Calculated properties

Ca2 O8 Pb3 in C2/m (at 15 gigapascals) was studied in PBEsol (remark: without LO-TO splitting), where its top optical phonon equals 614 cm-1.
Within PBEsol, InAl2NP2 in I-4m2 (+0.75% shear strain between [100] and [001]) is found to have a calculated smallest direct gap of 0.315 eV.
Within HSE06, Au1 Ir1 Pd1 Ti1 in I-4m2 (in the unit cell of TiPdNiAu) is found to have a calculated band gap of 0.00 eV.
L12 VRh3 (+2.4% axial strain in the [001] direction) was studied in MS1, where its calculated band gap equals 0.00 eV.
Al1 Mg1 Zr2 in Cmmm was studied in r2SCAN, where its electron-phonon coupling constant λ equals 0.359 and its electrons' mean free path at 300 K equals 5.644 nm.
C1 Mo1 N1 Ta1 in P31m was studied in PET-OMat-S (machine-learned potential), where its volume equals 11.4 Å³/atom.
Within r²SCAN+D3(BJ), F6 Li1 Ru1 in P312 ((11-20) biaxial strain, ε = +2%) is found to have a volume of 11.9 Å³/atom.
Nb1 Pt1 S3 Se1 in Pm was studied in HSE06+D3(BJ), where its density of states within about 0.4 eV of the Fermi level equals 0.235 states/eV per atom.
Cu1 K1 S1 in P-6m2 was studied in revTPSS, where its energy of formation equals -0.62 eV/atom.
B1 In3 P1 Sb3 in R3m (in the unit cell of In3BAsSb3) was studied in HSE06, where its density of states within about 0.2 eV of the Fermi level equals 0.043 states/eV per atom.
Al1 Cu1 Zr2 in Pmmm was studied in HSE06 (remark: doubtful: it includes the strain energy of another functional's geometry), where its energy of formation equals -0.26 eV/atom.
Within PBEsol, Fe1 Ru1 Ta1 Zn1 in Imm2 is found to have a net moment of 0.17 μB/atom.